First-principles data

Formula  Case  Functional  Remark  Result
the aqueous cleavage of the In-As bond of InCl2(H2O)-AsH2 (a cluster model of InAs) by acid hydrolysis with H3O⁺  3 further explicit waters, etchant at 1 mol/L, hydrolysis  LC-ωPBE-D3(BJ)/SMD//B3LYP-D4  this method missed its lab check; the vibrations don't confirm a saddle; includes the metal's uptake of water; the metal may hold too few waters  free energy of the second transition state (In–As bond breaking) relative to the isolated reactants at 25 °C 31.5 kJ mol⁻¹
the aqueous cleavage of the Si-N bond of Si(NH2)3-N(SiH3)2 (a cluster model of silicon nitride) by HF with H3O⁺  3 further explicit waters, etchant at 1 mol/L, its parts already together, associative path  ωB97M-V/C-PCM//B3LYP-D4  this method missed its lab check; in ωB97M-V/SMD it lies below a neighboring minimum, so is no barrier from that side  ΔG‡ of TS2 (2 H transfers) measured from the separated reactants at 25 °C -42.7 kJ mol⁻¹; TS3 free energy referenced to the free reactants (H transfer, 25 °C) -89.4 kJ mol⁻¹
Ge–Te bond oxidation in GeH2(OH)-TeGeH3 (GeTe cluster model) by aqueous H2O2  3 further explicit waters, etchant at 1 mol/L, multistep oxidation  ωB97M-V/SMD//B3LYP-D4  this method missed its lab check; in ωB97M-V/SMD it lies below a neighboring minimum, so is no barrier from that side  ΔG‡ of TS2 (2 H transfers) measured from the separated reactants at 25 °C -105.8 kJ mol⁻¹
the aqueous cleavage of the Si-P bond of SiH2(OH)-PH2 (a cluster model of phosphorus-doped silicon) by HF  3 further explicit waters, etchant at 1 mol/L, associative path  PBE0-D3(BJ)/SMD//B3LYP-D4  this method missed its lab check; in ωB97M-V/SMD it lies below a neighboring minimum, so is no barrier from that side  ΔG(TS2, Si–P cleavage + H transfer) vs. separated reactants at 25 °C 45.6 kJ mol⁻¹